{"formula": "H-terminated Si(111) (one H per surface Si atom)", "case": "ordered monolayer of the alkene C6H12 (Si-H* + R-CH=CH2 → Si-CH2CH2R*, R = butyl), 3.13 molecules per nm², 2 per cell", "xc": "rev-vdW-DF2", "remark": "not checked against measurements", "average reaction energy per adsorbate (uncoated surface and gas as reference, negative = favourable) [eV]": -1.65, "monolayer formation energy per unit area from the uncoated surface and the gas (negative if favourable) [eV/nm²]": -5.2}
{"formula": "CH3* on Al/Co-terminated CoAl(110)", "case": "0.91 nm² cell", "xc": "r2SCAN+rVV10//rev-vdW-DF2", "remark": "not checked against measurements; the slab's lower magnetic state isn't used", "average binding energy per adsorbate at 9.9 per nm², with negative meaning bound [eV]": -1.69, "average binding energy per adsorbate at 11.0 per nm², with negative meaning bound [eV]": -1.50}
{"formula": "reaction BrF2(g) + e⁻ → BrF(g) + F⁻(g)", "xc": "CCSD(T)//ωB97X-D3(BJ)", "remark": "not checked against measurements", "thermochemical threshold at 0 K [eV]": -2.19}
{"formula": "3C-SiC", "sg": "F-43m", "case": "Ge on C's site", "xc": "DFT-r2SCAN", "remark": "this charge state isn't settled", "Bader charge on Ge for defect charge state q = +2 [e]": -1.50}